Simulation summary

LaNi4Cu(11-21) in P-6m2, hexagonal; r²SCAN; work function 3.7 eV
kotulskite (palladium monotelluride), (10-10) face; PBEsol; work function 4.8 eV
MgHf4N5(201) in C2/m, monoclinic; r²SCAN; work function 2.7 eV
Na2ZnIn3(10-11) in R-3m, rhombohedral; r²SCAN; work function 3.2 eV
Ag5Zn4 in I4/mmm, (301) surface; r²SCAN; work function 4.6 eV
tetrataenite (FeNi), (101) face; r²SCAN; work function 4.9 eV
Tb3Ag3Ga8(001) in Immm, orthorhombic; r²SCAN; work function 3.9 eV
Ti3Sn in Pm-3m, (211) surface; r2SCAN+rVV10; work function 4.1 eV
Sr2Sb in I4/mmm, (110) surface; r2SCAN+rVV10; work function 2.0 eV